SrLaBi in I4/mmm by r2SCAN, for the best-conducting or the mean polarisation (remark: above a zero of ε1 at 1.35 eV that is too damped to count) => energy of the lowest-lying plasmon mode for the most conducting or the mean polarization 10.62 eV
Bi3AsTe3S3 in Cm, (010) surface by r2SCAN+rVV10 => surface formation energy 0.44 J/m^2
BiTa3O9 in P21/m by r2SCAN+rVV10 => net magnetization 0.00 Bohr magnetons per atom
LaMgGa in P-62m, (21-31) surface by PBEsol => surface formation energy 1.09 J/m^2
V6AlSn in Pm-3 by LDA => reflectivity at 58.4 nm (TDDFT) 7.1 %, reflectivity at 30.4 nm (TDDFT) 0.69 %, TDDFT absorption depth at 58.4 nm 24.5 nm, TDDFT absorption depth at 30.4 nm 18.3 nm
RuMo2Se4 in P-1 by r²SCAN => shear modulus μ 31 GPa, elastic modulus 77 GPa
Mg3SeS2 in P-3m1 by HSE06 => calculated direct gap Eg^dir 3.83 eV
HfZr in P-6m2 by the bands' velocities (r2SCAN, with PBEsol's spin-orbit correction) => intraband plasma energy at the r2SCAN level 3.83 eV